Formula  Symmetry  System  Theory  Remark  Result
cubic Pd3ZnIn4  Im-3m, cubic  -  r2SCAN+rVV10  -  formation energy from the elements -0.38 eV per atom
orthorhombic ordered Cs0.75K0.25Se  Immm, orthorhombic  -  HSE06  -  computed Eg 1.73 eV
TbCuO3  Pnma  u: 13.0, double counting: following, kelvin: 600  r2SCAN+DMFT at 600 K with U = 13 eV, paramagnetic  4f levels left out; 4f moments left out  DMFT gap in the paramagnetic phase 0.0 eV; largest persistent on-site moment along one axis in the paramagnetic DMFT solution 0.15 Bohr magnetons
rhombohedral Sr3Sc4O9  R3, rhombohedral  -  r2SCAN  -  magnetic moment per atom 0.00 μB per atom
Ba8Pb2Sn3Sb3O24  Pm-3m  wavelength: 555, thickness: 200  r2SCAN, for the best-conducting or the mean polarisation  -  energy of the lowest-lying plasmon mode for the most conducting or the mean polarization 0.46 eV; threshold energy for interband transitions to give ε″ = 1 (most conductive or averaged polarisation) 0.76 eV
Au2InGaTe4  Pccm  -  phonons at Γ and the response to a field (r2SCAN)  -  static relative permittivity supplied to AMSET 10.5; effective energy of the polar optical phonons 19 meV
rhombohedral VB3  R-3m, rhombohedral  -  r2SCAN  -  density ρ 4.12 g/cc; E_hull (compound itself excluded from the hull) 158 meV atom⁻¹; E_coh 6.23 eV per atom; N(EF) 0.34 per eV per atom
tetragonal Ni4BeSi  P4mm, tetragonal  -  r2SCAN  -  shear modulus G 97 GPa; elastic modulus (E) 253 GPa
BaSbTe3  P21/c  -  r2SCAN  -  formation energy from the elements -0.89 eV per atom
orthorhombic Au2SnSb  Pmmn, orthorhombic  -  r2SCAN  -  magnetic moment per atom 0.00 μB per atom
YSnSi  Cmcm  spin-orbit: if heavy  the Boltzmann equation for a metal (r2SCAN, scaled by Ziman's formula, with PBEsol's spin-orbit correction)  -  phonon-limited resistivity at 77 K from the Ziman formula (r2SCAN, including any spin-orbit correction) 3.13 micro-ohm cm
La4As3  I4/mmm  (110) surface  r2SCAN+rVV10  -  electron work function 2.77 eV
trigonal Si2OS3  P-31m, trigonal  -  HSE06  -  computed minimum direct band gap 5.00 eV
InMoO3  R-3  -  HSE06  -  computed minimum direct band gap 2.14 eV; density ρ 7.02 g/cc
trigonal Zn2InPSe2  P3m1, trigonal  -  r2SCAN+rVV10  -  formation energy from the elements -0.65 eV per atom
SbTe  Fm-3m  -  r2SCAN+rVV10, from the Fermi surface  -  direction-averaged plasma frequency 10.52 eV
rhombohedral Pt4Ge3Sb2Te3  R3, rhombohedral  -  r2SCAN+rVV10  -  density ρ 10.64 g/cc; E_hull (compound itself excluded from the hull) 28 meV atom⁻¹; E_coh 4.63 eV per atom
hexagonal Y2Re3Ru  P63/mmc, hexagonal  spin-orbit: if heavy  Eliashberg theory (on r2SCAN's linear response, with PBEsol's spin-orbit correction)  -  clean-limit coherence length (r2SCAN, with any SOC correction) 57 nm; relative width of the superconducting gap distribution on the Fermi surface in r2SCAN, with any spin-orbit coupling correction 32 %; product λ⟨ω²⟩ of EPC constant and mean square phonon frequency in r2SCAN, with any SOC correction 180 meV²
Li2TlBi  Fm-3m  -  r2SCAN  -  computed minimum direct band gap 0.12 eV
trigonal Tl2Pb  P-3m1, trigonal  spin-orbit: if heavy  Eliashberg theory (on r2SCAN's linear response, with PBEsol's spin-orbit correction)  -  clean-limit coherence length (r2SCAN, with any SOC correction) 146 nm; relative width of the superconducting gap distribution on the Fermi surface in r2SCAN, with any spin-orbit coupling correction 44 %; product λ⟨ω²⟩ of EPC constant and mean square phonon frequency in r2SCAN, with any SOC correction 27 meV²
Ca2HBr2F  P-4m2  -  HSE06  -  computed minimum direct band gap 5.39 eV; computed Eg^SOC 5.35 eV
triclinic Y5Th3B20  P1, triclinic  -  r2SCAN, Reuss's bound at 300 K  -  r2SCAN-calculated K_Reuss at 300 K 131.4 GPa
Ti3Cu2O  P4132  -  r2SCAN, for the best-conducting or the mean polarisation  above a zero of ε1 at 1.83 eV that is too damped to count  energy of the lowest-lying plasmon mode for the most conducting or the mean polarization 13.89 eV
ScSnSe3  P-31m  start: r²SCAN, carriers: holes  G0W0@r2SCAN, with spin-orbit coupling where it matters, at 300 K  -  m*_DOS (holes, G0W0) 3.68 mₑ